Calculated properties

| formula | case | functional | remark | ¹⁷O NMR quadrupolar coupling parameter C_Q [MHz] | quadrupole asymmetry parameter η |
|---|---|---|---|---|---|
| amorphous-phase InGaZnO4 | O atom (neighbours In at 2.13 Å (which has 5 O), Ga at 2.17 Å (5 O), In at 2.21 Å (5 O), In at 2.25 Å (6 O); 2.35 Å from the defect) at an O vacancy (charge +2; the missing O was bonded to 3 In and 1 Zn; nearest metals In at 2.2 Å, In at 2.4 Å, Zn at 2.5 Å, In at 2.5 Å and Zn at 3.1 Å) | DFT-r2SCAN | such values missed their lab check; a learned potential made the glass | 3.77 | 0.53 |